We ran GGA-PBEsol on In5AlP4As2 (P3m1, #156) (remark: doubtful: the gap is so narrow that the bands may be inverted) and found that its hole mass (harmonic mean over directions) is 0.088 m_e.
We ran vdW-DF3-opt1 on CuAgAl2Te4 (Aem2, #39) (remark: doubtful: the gap is so narrow that the bands may be inverted) and found that its hole mass (harmonic mean over directions) is 0.482 m_e.
We ran MS0 on Ba3Lu2Se6 (I4/mmm, #139) and found that its hole mass (harmonic mean over directions) is 0.571 m_e.
We ran GGA-PBEsol on thortveitite-type indium digermanate (sheared by +1.5% between the [001] and [010] axes) and found that its hole mass (harmonic mean over directions) is 1.211 m_e, its energy relative to the unstrained cell is 0.577 meV/atom and its shear stress is 0.933 GPa.